First-principles data

ordered MgS0.5Se0.5 (space group R-3m)
functional: DFT (PBEsol)
unit-cell parameter a: 3.757 Å
lattice parameter c: 18.41 Å
density ρ: 3.533 g/cm3
nearest-neighbor distance averaged over all atoms: 2.640 Å
average bond length from S to its 6 closest atoms: 2.622 Å